Q: What does HSE06 hybrid DFT give for Fe on the Ge site in rutile GeO2 (P42/mnm) (charge +1, spin 3/2, about D2h symmetry, nucleus: Fe with 6 O at 1.84 to 1.88 Å, part of the defect and with the most spin) (remark: transition-metal guests' couplings missed their lab check; the orbital term is left out, and may be large)?
A: The ⁵⁷Fe isotropic HFC constant is -14.3 MHz and the iron-57 axial hyperfine constant (A∥ − A_iso)/2 is 0.89 MHz.